DFT results

w-AlN, P incorporated on the N sublattice, charge +3, spin 1/2, about C1 symmetry, nucleus: N with 4 Al at 1.83 to 1.91 Å, 3.19 Å from the atom with the most spin, mean of 2 alike / r2SCAN on HSE06 geometries (remark: a lower, rearranged state exists) / e²Qq/h (¹⁴N) 0.43 MHz / atomic spin population (Voronoi partitioning) 0.079 electrons